Calculated properties

transition-state theory on ωB97M-V//r2SCAN+rVV10 gives WF6 adsorbed on a full inhibitor layer of acetic acid (bound by AcOH + OH* → C2H3O2* + H2O; 3.4 per nm²) on amorphous SiO2 with 4.1 OH/nm² (1.45 nm² cell) (remark: not checked against measurements; one patch of a glass that a learned potential made; the slab has a lower form; with estimated vibrations) a log10 k_des (k_des in s⁻¹) for desorption of the intact molecule at 250 °C of 12.7.
transition-state theory on HSE06-D3(BJ)//r2SCAN+rVV10 gives MoO2Cl2 adsorbed on a full inhibitor layer of trichloro(propyl)silane (bound by Si(nPr)Cl3 + H* → SiC3H7Cl2* + HCl; 2.6 per nm²) on a-Si3N4 surface bearing 4.3 NH2 groups and 4.3 NH groups per nm² (1.16 nm² cell) (remark: not checked against measurements; one patch of a glass that a learned potential made; the slab has a lower form; with estimated vibrations) a log10 k_des (k_des in s⁻¹) for desorption of the intact molecule at 250 °C of 11.5 and a log10 k_des (k_des in s⁻¹) for desorption of the intact molecule at 400 °C of 12.6.
transition-state theory on r2SCAN+rVV10 predicts that (tert-butylimido)tris(dimethylamido)tantalum adsorbed on a full inhibitor layer of (dimethylamino)trimethylsilane (bound by SiMe3(NMe2) → SiC5H14N* + ½ H2; 2.0 per nm²) on bare W(110) (1.48 nm² cell) (remark: not checked against measurements; with estimated vibrations) has a log10 k_des (k_des in s⁻¹) for desorption of the intact molecule at 150 °C of 12.3.
transition-state theory on optB88-vdW//r2SCAN+rVV10 gives HfCl4 adsorbed on a full inhibitor layer of acetylacetone (enol) (bound by Hacac → C5H7O2* + ½ H2; 3.4 per nm²) on TiN (100), bare (1.78 nm² cell) (remark: not checked against measurements; with estimated vibrations) a log10 k_des (k_des in s⁻¹) for desorption of the intact molecule at 150 °C of 11.8 and a log10 k_des (k_des in s⁻¹) for desorption of the intact molecule at 250 °C of 12.7.
transition-state theory on HSE06-D3(BJ)//r2SCAN+rVV10 gives a full inhibitor layer of aniline (bound by aniline → aniline*) on a-Al2O3 (F coverage: 7.2 nm⁻²) (1.11 nm² cell, 0.9 molecules per nm²) (remark: r2SCAN+rVV10 missed its lab check on layers' densities and losses; one more molecule would fit; one patch of a glass that a learned potential made; the slab has a lower form) a log10 k_des (k_des in s⁻¹) for desorption of the intact molecule at 150 °C of -5.3, a log10 k_des (k_des in s⁻¹) for desorption of the intact molecule at 250 °C of -0.8, a log10 k_des (k_des in s⁻¹) for desorption of the intact molecule at 350 °C of 2.2 and a log10 k_des (k_des in s⁻¹) for desorption of the intact molecule at 450 °C of 4.4.
transition-state theory on HSE06-D3(BJ)//r2SCAN+rVV10 predicts that Si2Cl6 adsorbed on dimerized Si(100)-(2×1) surface saturated with one H atom per dimer atom (1.18 nm² cell) (remark: not checked against measurements) has a log10 k_des (k_des in s⁻¹) for desorption of the intact molecule at 150 °C of 10.2, a log10 k_des (k_des in s⁻¹) for desorption of the intact molecule at 250 °C of 11.6, a log10 k_des (k_des in s⁻¹) for desorption of the intact molecule at 350 °C of 12.5 and a log10 k_des (k_des in s⁻¹) for desorption of the intact molecule at 450 °C of 13.1.
transition-state theory on optB88-vdW//r2SCAN+rVV10 predicts that butanethiol adsorbed on Cu(100), with half a layer of Cl in fourfold hollows (c(2×2)) (1.01 nm² cell) (remark: not checked against measurements) has a log10 k_des (k_des in s⁻¹) for desorption of the intact molecule at 150 °C of 11.3, a log10 k_des (k_des in s⁻¹) for desorption of the intact molecule at 250 °C of 12.3 and a log10 k_des (k_des in s⁻¹) for desorption of the intact molecule at 350 °C of 12.9.
transition-state theory on optB88-vdW//r2SCAN+rVV10 predicts that tricarbonyl(trimethylenemethane)ruthenium adsorbed on a full inhibitor layer of ethanol (bound by EtOH → C2H5O* + ½ H2; 5.7 per nm²) on clean Ru(0001) surface (1.57 nm² cell) (remark: not checked against measurements; it binds more strongly between the inhibitors; rates may be too high at low temperature; with estimated vibrations) has a log10 k_des (k_des in s⁻¹) for desorption of the intact molecule at 150 °C of 12.1.